r2SCAN gives vacancy-assisted diffusion of substitutional Zr on In sites in zinc-blende InP (path: the lowest for long-range travel, charge -2) (remark: this method missed its lab check) a lowest principal value of the saddle's elastic dipole less the ground state's orientation average (positive if it expands the crystal) of -3.5 eV, a middle principal value of the saddle's elastic dipole less the ground state's orientation average (positive if it expands the crystal) of 0.7 eV and a highest principal value of the saddle's elastic dipole less the ground state's orientation average (positive if it expands the crystal) of 4.2 eV.
r2SCAN predicts that Au interstitial migration in hafnon (HfSiO4) (path: the lowest for long-range travel along one line, charge +1) (remark: not checked against measurements) has a lowest principal value of the saddle's elastic dipole less the ground state's orientation average (positive if it expands the crystal) of -2.4 eV, a middle principal value of the saddle's elastic dipole less the ground state's orientation average (positive if it expands the crystal) of -1.5 eV and a highest principal value of the saddle's elastic dipole less the ground state's orientation average (positive if it expands the crystal) of 2.6 eV.
HSE06 gives Na interstitial migration in sphalerite (ZnS) (path: the lowest for long-range travel, charge +1) (remark: not checked against measurements) a lowest principal value of the saddle's elastic dipole less the ground state's orientation average (positive if it expands the crystal) of -1.5 eV, a middle principal value of the saddle's elastic dipole less the ground state's orientation average (positive if it expands the crystal) of 4.4 eV and a highest principal value of the saddle's elastic dipole less the ground state's orientation average (positive if it expands the crystal) of 9.3 eV.
r2SCAN predicts that Mo interstitial migration in cubic GaAs (path: the lowest for long-range travel, charge +2) (remark: a change of spin could lower the barrier; this method missed its lab check) has a lowest principal value of the saddle's elastic dipole less the ground state's orientation average (positive if it expands the crystal) of 4.4 eV, a middle principal value of the saddle's elastic dipole less the ground state's orientation average (positive if it expands the crystal) of 7.9 eV and a highest principal value of the saddle's elastic dipole less the ground state's orientation average (positive if it expands the crystal) of 8.3 eV.
PBEsol predicts that vacancy-assisted diffusion of substitutional Sb on Si sites in 3C-SiC (path: the lowest for long-range travel, charge 0) (remark: not checked against measurements) has a lowest principal value of the saddle's elastic dipole less the ground state's orientation average (positive if it expands the crystal) of -0.5 eV, a middle principal value of the saddle's elastic dipole less the ground state's orientation average (positive if it expands the crystal) of 16.8 eV and a highest principal value of the saddle's elastic dipole less the ground state's orientation average (positive if it expands the crystal) of 27.1 eV.
HSE06 gives Fe interstitial migration in rhombohedral LaAlO3 (path: the lowest for long-range travel along one line, charge +3) (remark: rough, as the host's stress is far from linear; a rival form or path lies close; the supercell may bias an open shell's anisotropy; not checked against measurements) a lowest principal value of the saddle's elastic dipole less the ground state's orientation average (positive if it expands the crystal) of -5.7 eV, a middle principal value of the saddle's elastic dipole less the ground state's orientation average (positive if it expands the crystal) of -2.1 eV and a highest principal value of the saddle's elastic dipole less the ground state's orientation average (positive if it expands the crystal) of 28.4 eV.